Simulation summary

LDA on r²SCAN+rVV10 geometries predicts that the 180° domain wall on the (100) plane in tetragonal PbTiO$_{3}$ (remark: not checked against measurements; may not be converged with the cell's length) has an E$_{a}$ for one-step motion of the whole domain wall, per unit area of 150.9 mJ/m².